r²SCAN run on trigonal Ta4Ga2C3 (space group P-3m1, no. 164) finished: B_0 = 205 GPa